DFT results

Calculations on monoclinic SnTiNa4O6 (C2) with HSE06 (remark: doubtful: it includes the strain energy of another functional's geometry) yield a ΔE_mix vs. C2/c Na2TiO3 and C2/c Na2SnO3 of 21.95 meV per atom.